Simulation summary

r2SCAN with HSE06 band edges gives an Ir-for-Zn substitution (Ir_Zn) in cubic ZnSe (remark: such peaks were too low in GaN) an emission peak if radiative (electron capture at charge +1) of 1.39 eV.

r2SCAN+rVV10 with HSE06 band edges gives Pd on As's site in alpha-As2Te3 (space group C2/m) (on the 4i site with 6 Te neighbours at a mean 2.87 Å) (remark: such peaks were too low in GaN; this method missed its lab check on levels) an emission peak if radiative (hole capture at charge 0) of 0.38 eV.

r2SCAN with HSE06 band edges gives a Se-for-O substitution (Se_O) in rutile GeO2 (remark: such peaks were too low in GaN) an emission peak if radiative (electron capture at charge +1) of 1.02 eV.

r2SCAN with HSE06 band edges + a polaron self-interaction correction predicts that a Li-for-Al substitution (Li_Al) in Al7GaN8 (space group Cm) (chemically ordered alloy, 2a site, 4 N neighbors, mean bond length 1.90 Å) (remark: a lower state may be missing; such peaks were too low in GaN) has an emission peak if radiative (electron capture at charge -1) of 2.36 eV.

r2SCAN with HSE06 band edges gives an interstitial Ru atom (Ru_i) in Al8SbAs7 (space group F-43m) (chemically ordered alloy) (remark: a lower state may be missing; such peaks were too low in GaN) an emission peak if radiative (hole capture at charge 0) of 0.75 eV.

r2SCAN with HSE06 band edges predicts that Ce on Hf's site in HfZrO4 (space group Cmmm) (remark: such peaks were too low in GaN; not checked against measurements) has an emission peak if radiative (hole capture at charge -1) of 2.48 eV.

r2SCAN with HSE06 band edges gives Ru on Al's site in Al7BN8 (space group Cm) (an ordered alloy, on the 4b site with 4 N neighbours at a mean 1.90 Å) (remark: such peaks were too low in GaN) an emission peak if radiative (electron capture at charge +1) of 1.77 eV.

HSE06 gives an interstitial Al atom (Al_i) in 2H-MoS2 (remark: a lower state may be missing; this method missed its lab check on levels) an emission peak if radiative (electron capture at charge +2) of 0.89 eV.

r2SCAN with HSE06 band edges predicts that a S-for-O substitution (S_O) in zircon (ZrSiO4) (remark: such peaks were too low in GaN) has an emission peak if radiative (electron capture at charge +2) of 2.01 eV.

r2SCAN with HSE06 band edges gives Ru on Zn's site in wurtzite ZnO (space group P63mc) (remark: such peaks were too low in GaN) an emission peak if radiative (hole capture at charge +1) of 0.96 eV.

r2SCAN with HSE06 band edges predicts that a Mo-for-Al substitution (Mo_Al) in luzonite AlGa3As4 (chemically ordered alloy) (remark: such peaks were too low in GaN) has an emission peak if radiative (hole capture at charge 0) of 0.89 eV.

r2SCAN with HSE06 band edges gives a Bi-for-C substitution (Bi_C) in B4C (space group Cm) (lattice site of multiplicity 2 and Wyckoff letter a, bonded to 6 B, bond lengths averaging 1.74 Å) (remark: such peaks were too low in GaN; this method missed its lab check on levels) an emission peak if radiative (hole capture at charge -1) of 2.22 eV.

r2SCAN with HSE06 band edges gives Ag on Mg's site in MgAl2O4 spinel (space group Fd-3m) (remark: such peaks were too low in GaN; this method missed its lab check on levels) an emission peak if radiative (electron capture at charge 0) of 3.31 eV.

r2SCAN+rVV10 with HSE06 band edges predicts that an interstitial Pd atom (Pd_i) in Ge4Se3S (space group P-1) (chemically ordered alloy) (remark: a lower state may be missing; such peaks were too low in GaN) has an emission peak if radiative (electron capture at charge +2) of 1.05 eV.

r2SCAN+rVV10 with HSE06 band edges predicts that interstitial Ti in 2H-MoTe2 (space group P63/mmc) (remark: a lower state may be missing; such peaks were too low in GaN) has an emission peak if radiative (hole capture at charge +1) of 0.70 eV.

r2SCAN with HSE06 band edges gives an interstitial C atom (C_i) in sphalerite (ZnS) (remark: a lower state may be missing; such peaks were too low in GaN) an emission peak if radiative (electron capture at charge +1) of 1.40 eV.

r2SCAN with HSE06 band edges predicts that interstitial Ni in GaAl3P4 (space group P-43m) (an ordered alloy) (remark: a lower state may be missing; such peaks were too low in GaN) has an emission peak if radiative (electron capture at charge +1) of 1.45 eV.

r2SCAN with HSE06 band edges predicts that an interstitial Pd atom (Pd_i) in CuAu-ordered AlGaAs2 (space group P-4m2) (chemically ordered alloy) (remark: a lower state may be missing; such peaks were too low in GaN) has an emission peak if radiative (electron capture at charge +1) of 1.44 eV.

r2SCAN with HSE06 band edges gives a Pt-for-Ga substitution (Pt_Ga) in AlGa7As8 (space group F-43m) (chemically ordered alloy, 4a site, 4 As neighbors, mean bond length 2.46 Å) (remark: such peaks were too low in GaN) an emission peak if radiative (hole capture at charge -1) of 0.75 eV.

r2SCAN+rVV10 with HSE06 band edges predicts that Au on Ge's site in cristobalite-like GeSe2 (space group I-42d) (remark: such peaks were too low in GaN) has an emission peak if radiative (electron capture at charge 0) of 1.51 eV.

r2SCAN with HSE06 band edges gives an Ir-for-Zn substitution (Ir_Zn) in Zn7MgSe8 (space group F-43m) (ordered-alloy cell, site 4b, Se coordination number 4, mean interatomic distance to these Se atoms 2.47 Å) (remark: such peaks were too low in GaN) an emission peak if radiative (electron capture at charge +1) of 1.43 eV.